DFT results

Q: What does r²SCAN give for the (100) surface of MoCr4 (I4/m) (9.7 Å film) (remark: doubtful)?
A: The minimum atomic pair distance r_min is 2.288 angstrom.

Q: What does PBEsol give for the (010) face of monoclinic IrPdSi2 (iridium palladium silicide) (P21/m) (7.0 Å slab)?
A: The surface formation energy is 2.1 J/m^2.

Q: What does PBEsol give for nitrogen at the oxygen position (N_O) (site 2 of 8) in monoclinic ordered Sn0.25Ge0.25Si0.5O2 (Pm) (6.25% N substitution) (remark: doubtful)?
A: The calculated maximum gap around the Fermi energy is 1.058 eV.

Q: What does r2SCAN+rVV10+SOC give for lead at the tin position (Pb_Sn) (site 3 of 4) in monoclinic Ni-Au-Sn compound NiAuSn6 (C2/m) (substitution level 1/24) (remark: doubtful: it includes the strain energy of another functional's geometry)?
A: The substitution energy is 0.2 eV.